Formula & Space group & Method & Remark & Result \\
\hline
ScPuCl6 & C2/m, no. 12 & hybrid DFT (HSE06) & - & calculated energy gap 3.54 eV \\
V3W & Immm, no. 71 & DFT (r2SCAN) & - & electronic DOS at the Fermi energy 1.27 per eV per atom \\
Zr2S3 & P21/m, no. 11 & DFT (r2SCAN) & - & Zr 4d PDOS at E_F (states/eV/Zr atom) 0.39; S 3p PDOS at E_F (states/eV/S atom) 0.040 \\
C6H4Ag2N2O5 & P21/c, no. 14 & r²SCAN+rVV10 shifted to the HSE06 gap & - & lowest photon energy with direct absorption coefficient α_dir ≥ 1 μm⁻¹ 2.98 eV; calculated absorption edge offset above E_g 0.08 eV; lowest photon energy with direct absorption coefficient α_dir ≥ 10 μm⁻¹ 4.05 eV; direct optical absorption coefficient α at λ = 589 nm 0.00 per μm; theoretical maximum power conversion efficiency of a 0.5 μm thick solar cell from direct absorption 3.9 % \\
BaCr(PO4)2 & P-3, no. 147 & r²SCAN+U & - & VBM offset between the two spin channels 0.44 eV; opposite-spin conduction band edge above the CBM 1.97 eV \\
Sc6Ir2O & P21/c, no. 14 & DFT (r2SCAN) & - & bulk modulus B_0 96 GPa \\
Ge3SbSe6 & P21/m & r²SCAN+rVV10 & - & average Ge Bader charge 0.85 e; average Sb Bader charge 0.96 e; average Se Bader charge -0.58 e \\
BaCoO3 & Cmcm, no. 63 & r²SCAN+U & - & electric field gradient V_zz at Ba 9.18 ×10²¹ V/m²; EFG asymmetry parameter η at the Ba site 0.96; modulus of the barium nuclear quadrupole coupling e²Qq/h 52.4 MHz; Ba NQR frequency ν_NQR (highest line) 30.0 MHz; electric field gradient V_zz at Co 8.86 ×10²¹ V/m²; EFG asymmetry parameter η at the Co site 0.12 \\
KCaBe2(BO3)2F & P-31c, no. 163 & hybrid DFT (HSE06) & - & calculated energy gap 7.13 eV \\
BaSrCuSi & R3m & r²SCAN+rVV10 & - & modulus of the strontium nuclear quadrupole coupling e²Qq/h 13.6 MHz; Sr NQR frequency ν_NQR (highest line) 2.26 MHz; electric field gradient V_zz at Cu 8.20 ×10²¹ V/m²; EFG asymmetry parameter η at the Cu site 0.00; modulus of the copper nuclear quadrupole coupling e²Qq/h 43.6 MHz; Cu NQR frequency ν_NQR (highest line) 21.8 MHz \\
GaAl2Ge & R3m & DFT (r2SCAN) & - & electric field gradient V_zz at Ga 2.32 ×10²¹ V/m²; EFG asymmetry parameter η at the Ga site 0.00; modulus of the gallium nuclear quadrupole coupling e²Qq/h 9.60 MHz; Ga NQR frequency ν_NQR (highest line) 4.80 MHz; electric field gradient V_zz at Ge 3.27 ×10²¹ V/m²; EFG asymmetry parameter η at the Ge site 0.00 \\
Rb2CaThSe4 & P2/m, no. 10 & r²SCAN+rVV10 & - & calculated E_g^dir 2.37 eV; calculated fundamental gap including spin–orbit effects 2.27 eV \\
UPd2Si2 & I4/mmm, no. 139 & DFT (r2SCAN) & - & E_f -0.74 eV atom⁻¹ \\
La2RhGa5 & Cmcm, no. 63 & DFT (r2SCAN) & - & number of 4s electrons per gallium atom in filled states 1.1; barycentre of the filled part of the Ga 4s band referenced to the Fermi energy -6.53 eV; number of 4p electrons per gallium atom in filled states 2.0; barycentre of the filled part of the Ga 4p band referenced to the Fermi energy -3.17 eV \\
Y2Mo2O7 & I41/a & r²SCAN+U & - & second-order elastic constant C11 315 GPa; second-order elastic constant C12 145 GPa; second-order elastic constant C13 129 GPa; second-order elastic constant C33 321 GPa; second-order elastic constant C44 88.5 GPa; second-order elastic constant C66 103 GPa \\
C8H16N2O8S2 & P21/c, no. 14 & r²SCAN+rVV10 & - & hull distance 153 meV atom⁻¹; cohesive energy E_c 4.41 eV atom⁻¹; theoretical density 1.65 g/cm³ \\
Ba2Pd3CuSn4 & P-4m2, no. 115 & DFT (r2SCAN) & - & reflectance (λ = 450 nm) 35 %; reflectance (λ = 550 nm) 61 %; reflectance (λ = 633 nm) 64 %; reflectance (λ = 650 nm) 65 % \\
Ba3Rh2Hg2 & C2/m, no. 12 & DFT (r2SCAN) & - & electronic DOS at the Fermi energy 0.76 per eV per atom \\
TiAuGa2 & Cmcm, no. 63 & DFT (r2SCAN) & - & reflectance (λ = 450 nm) 52 %; reflectance (λ = 550 nm) 55 %; reflectance (λ = 633 nm) 58 %; reflectance (λ = 650 nm) 58 % \\
SrMgAu & P-62m, no. 189 & DFT (r2SCAN) & metallic, and in good metals electrons carry most of the heat & K/G 2.87; speed of sound (longitudinal) 3.15 km s⁻¹; transverse elastic wave velocity v_t 1.54 km s⁻¹; Debye velocity 1.72 km s⁻¹; T_Debye 172 K; minimum phonon thermal conductivity 0.39 W/mK \\
Cu5O2(SeO3)2Cl2 & P21/c & r²SCAN+U & - & maximum sphere-projected spin moment 0.67 μ_B; stabilization energy of the best altermagnetic state over the best competing magnetic state -4.8 meV per magnetic atom \\
Ti6Fe5 & Immm & DFT (r2SCAN) & - & E_f -0.10 eV atom⁻¹ \\
Sr3MgZn3 & Cmcm, no. 63 & DFT (r2SCAN) & - & magnetization 0.019 T; P(E_F) 0.0 % \\
Nb6Mo5Ge & Immm & DFT (r2SCAN) & - & number of 4p electrons per germanium atom in filled states 2.9; barycentre of the filled part of the Ge 4p band referenced to the Fermi energy -3.73 eV \\
Tb2HfS5 & Pnma, no. 62 & DFT (r2SCAN) & - & conduction-band effective mass 0.69 m_0 \\
Y2UO6 & Immm, no. 71 & DFT (r2SCAN) & - & m*_h,a 1.0 m_0; effective mass of holes in the b direction 1.8 m_0; m*_h,∥c 2.2 m_0 \\
Na3AuTe2 & R-3c, no. 167 & r²SCAN+rVV10 & - & average Na Bader charge 0.84 e; average Au Bader charge -0.54 e; average Te Bader charge -0.99 e \\
Cd5TeS4 & P3m1 & r²SCAN+rVV10 & - & average Cd Bader charge 0.87 e; average Te Bader charge -0.61 e; average S Bader charge -0.94 e \\
CsNa2LaCl6 & R3, no. 146 & r²SCAN+rVV10 shifted to the HSE06 gap & - & lowest photon energy with direct absorption coefficient α_dir ≥ 1 μm⁻¹ 6.62 eV; calculated absorption edge offset above E_g 0.05 eV; lowest photon energy with direct absorption coefficient α_dir ≥ 10 μm⁻¹ 6.72 eV; direct optical absorption coefficient α at λ = 589 nm 0.00 per μm; theoretical maximum power conversion efficiency of a 0.5 μm thick solar cell from direct absorption 0.0 % \\
Ba5InTe6 & C2/m, no. 12 & r²SCAN+rVV10 & - & absolute local spin moment on In including SOC 0.25 μ_B \\
Ag2ZnNiF6 & P-1, no. 2 & r²SCAN+U & - & calculated a_V (lowest direct gap) -0.03 eV; volume dependence of the magnetic moment, ∂ln m/∂ln V 0.00; bulk modulus B 98.8 GPa \\
Ru2Zn6Ge & C2/m, no. 12 & DFT (r2SCAN) & - & mean Bader atomic volume of ruthenium 17.2 Å^3; mean Bader atomic volume of zinc 12.8 Å^3; mean Bader atomic volume of germanium 13.4 Å^3 \\